| compound | space group | system | theory | result | experiment |
|---|---|---|---|---|---|
| MgRh6GeAs3 | P-6m2 | - | r2SCAN+rVV10 | net magnetic moment μ 0.00 μB per atom | - |
| BeZnSn2As4 | I-42m | - | r2SCAN+rVV10 | E_f -0.25 eV atom⁻¹ | - |
| Y2SnTe4 | C2/m | - | r2SCAN+rVV10 | lattice thermal conductivity along the most conductive direction at 300 K (BTE, r2SCAN) 1.45 W m-1 K-1 | - |
| Cd4GeSe6 | Cc | - | AMSET without the carriers' screening of phonons (r2SCAN's bands fitted to HSE06's, with spin-orbit coupling) | μ_e (AMSET, 300 K) 145 cm² V⁻¹ s⁻¹; AMSET-calculated power factor (PF) at 300 K, maximised over electron concentration 2.1 μW/(cm K²); AMSET-predicted Seebeck coefficient α at 300 K for 10¹⁹ cm⁻³ electron doping -111 uV/K; peak dimensionless figure of merit for electron carriers at 300 K with an assumed phonon thermal conductivity κ_ph 0.06; AMSET electron mobility along the second-best axis at 300 K 137 cm² V⁻¹ s⁻¹; electron POP scattering rate at 300 K (undoped crystal) 66.2 per ps | - |
| Ag2HgSnTeSe3 | Cm | - | HSE06 with spin-orbit coupling | linear-in-k spin-splitting parameter of the conduction band edge from HSE06 2.91 eV Å; overall single-axis fraction of the CBM spin texture (HSE06) 99 %; E_g^dir − E_g (HSE06+SOC) 0.00 eV; overall single-axis fraction of the VBM spin texture (HSE06) 86 %; valence-band-edge valley splitting calculated with HSE06 0.000 meV; Rashba contribution to the spin texture at the conduction band edge (HSE06) 50 % | - |
| HfZrPt6 | P63/mmc | - | G0W0 from r2SCAN | inelastic lifetime τ of 2 eV electrons in the G0W0 approximation 19.8 fs; G0W0 electron inelastic mean free path at 2 eV 4.2 nm; G0W0 electron inelastic mean free path at 5 eV 1.1 nm; G0W0 quasiparticle lifetime of holes 2 eV below the Fermi level 14.4 fs; hot-hole inelastic mean free path λ_h at 2 eV from one-shot GW 4.1 nm | - |
| telluronevskite (Bi3TeSe2) | P-3m1 | - | r2SCAN+rVV10 | phonon MFP at 50% of cumulative κ_L at 300 K from the Boltzmann transport equation with r2SCAN 18.2 nm; r2SCAN BTE 4ph share of heat-carrying phonon scattering at T = 300 K 9.5 % | - |
| K3HfS3 | C2/m | - | r2SCAN+rVV10 | net magnetic moment μ 0.00 μB per atom | - |
| CsPd2O3 | R-3m | temperature: 300, mass of: Cs, mass: 23.0 | Boltzmann equation in r2SCAN, with Cs's mass set to 23 | wave-like tunneling fraction of the lattice thermal conductivity at 300 K from the Boltzmann transport equation in r2SCAN with the mass of one element altered 1.94 %; 4-phonon to total scattering rate ratio τ_4ph⁻¹/τ_tot⁻¹ for heat-carrying modes with one element's mass rescaled (phonon BTE, r2SCAN, 300 K) 8.4 %; mean free path Λ_50 at which the normalized cumulative κ_lat reaches 0.5 (r²SCAN BTE, one element's mass modified, T = 300 K) 59.5 nm; a-axis lattice thermal conductivity κ_lat at 300 K with mass substitution on one element (r2SCAN, phonon BTE) 15.83 W m-1 K-1; κ_l,b (300 K, BTE, r2SCAN, mass substitution on one element) 15.83 W m-1 K-1; lattice thermal conductivity along the c axis at 300 K (BTE, r2SCAN, one element's mass modified) 3.16 W m-1 K-1 | - |
| Cd2GeSiP4 | I-4 | - | HSE06 hybrid DFT | highest principal lattice thermal conductivity at 300 K from the Peierls–Boltzmann equation with the HSE06 hybrid functional 14.51 W m-1 K-1 | - |
| wurtzite GaP | P63mc | - | Boltzmann equation in r2SCAN+rVV10 | coherence fraction κ_C/(κ_P + κ_C) at 300 K from r2SCAN BTE calculations 0.05 %; r2SCAN Boltzmann-transport lattice thermal conductivity anisotropy (highest/lowest direction) at 300 K 1.06; lowest directional κ_L at 300 K (r2SCAN, phonon BTE) 107.93 W m-1 K-1; average phonon broadening relative to mode frequency at 300 K from the BTE with the r2SCAN functional 0.51 %; average lattice thermal conductivity at 300 K from the Boltzmann transport equation with r2SCAN 112.05 W m-1 K-1 | GaP (cubic, F-43m): thermal conductivity = 0.77 W/(cm K) (300 K) |
| ordered CdSiSb0.5As1.5 | C2 | - | AMSET without the carriers' screening of phonons (r2SCAN's bands fitted to HSE06's, with spin-orbit coupling) | POP share of the total electron scattering rate at 300 K (pure crystal) 96 %; ratio of the maximum n-type power factor along the best axis to the worst-axis power factor at the same carrier concentration (AMSET, 300 K) 1.1; maximum n-type power factor along the best axis at 300 K (AMSET) 8.6 μW/(cm K²); σ (AMSET, n_e = 10¹⁹ cm⁻³, T = 300 K) 1056 S/cm; AMSET-calculated mobility at 300 K for an electron concentration of 10¹⁹ cm⁻³ 659 cm² V⁻¹ s⁻¹ | - |